transition-state theory on rev-vdW-DF2//r2SCAN+rVV10 predicts that the reaction AlMe2(OiPr) → AlC4H10O* + CH3* (AlMe2(OiPr) = isopropoxodimethylaluminium) on amorphous SiO$_{2}$ surface bearing 4.1 OH groups per nm² (1.45 nm² cell, gas at 10 Pa) (remark: this method missed its lab check on sticking probabilities; one patch of a glass that a learned potential made; the adsorbed and transition states count from slightly different forms of the surface; the slab has a lower form; with estimated vibrations) has a log10 of the rate constant of the reaction from the adsorbed state in s⁻¹ (250 °C) of -22.0. transition-state theory on HSE06-D3(BJ)//r2SCAN+rVV10 gives the reaction Si-H* + SiMe3(NMe2) → Si-SiMe3* + HNMe2 (SiMe3(NMe2) = (dimethylamino)trimethylsilane) on β-Si$_{3}$N$_{4}$(0001) slab with coverages of 6.0 nm⁻² for Si-H and 6.0 nm⁻² for NH (1.50 nm² cell, gas at 10 Pa) (remark: r2SCAN+rVV10 missed its lab check on sticking probabilities; with estimated vibrations) a log10 of the rate constant of the reaction from the adsorbed state in s⁻¹ (250 °C) of -14.3. transition-state theory on ωB97M-V//r2SCAN+rVV10 predicts that the reaction Hf(OtBu)4 → Hf(OtBu)3* + OtBu* (Hf(OtBu)4 = tetrakis(tert-butoxo)hafnium) on amorphous Al$_{2}$O$_{3}$ surface bearing 7.2 OH groups per nm² (2.22 nm² cell, gas at 10 Pa) (remark: r2SCAN+rVV10 missed its lab check on sticking probabilities; includes a surface proton's move; one patch of a glass that a learned potential made; the saddle may be that of another motion; the slab has a lower form; with estimated vibrations) has a log10 of the rate constant of the reaction from the adsorbed state in s⁻¹ (250 °C) of 4.9. transition-state theory on optB88-vdW//r2SCAN+rVV10 predicts that the reaction SiMe3(NMe2) → SiMe3* + NMe2* (SiMe3(NMe2) = (dimethylamino)trimethylsilane) on monoclinic HfO$_{2}$(001) (aminated, bridging NH$_{2}$: 3.8 nm⁻², bridging OH: 3.8 nm⁻²) (1.06 nm² cell, gas at 10 Pa) (remark: r2SCAN+rVV10 missed its lab check on sticking probabilities; the slab has a lower form; with estimated vibrations) has a log10 of the rate constant of the reaction from the adsorbed state in s⁻¹ (250 °C) of 0.2. transition-state theory on optB88-vdW//r2SCAN+rVV10 gives the reaction Hf(NMe2)4 → C8H23HfN4* + H* (by C-H scission; Hf(NMe2)4 = tetrakis(dimethylamido)hafnium) at a full inhibitor layer of benzotriazole (bound by benzotriazole → C6H5N3*; 1.9 per nm²) on clean ruthenium (0001) surface (1.57 nm² cell, gas at 10 Pa) (remark: not checked against measurements; with estimated vibrations) a log10 of the rate constant of the reaction from the adsorbed state in s⁻¹ (250 °C) of 5.8.